Within PET-MAD-S 1.6 (machine-learned potential), a (11-20)-oriented surface of hexagonal Nb4B2SnS [P-6m2] (8.2 Å slab) is found to have a surface formation energy of 2.54 J/m².
Within MACE-MPA-0 (machine-learned potential), the Sc_Mo defect in trigonal TaMoSi2C4 [P3m1] (1 out of 4) is found to have a substitution energy E_sub of -1.21 eV.
Within SG4, the neutral V_Si defect (next to 2 Si) in triclinic La3PtSi3 (lanthanum platinum silicide) [P-1] (28 atoms per supercell) is found to have a density of states within about 0.4 eV of the Fermi energy of 0.798 states/eV per atom.
TiV5 [P2/m] was studied in HISS (remark: doubtful: it relaxed to a cell whose proportions differ from the given one's by over 8%), where its density of states within about 0.4 eV of the Fermi energy equals 1.032 states/eV per atom.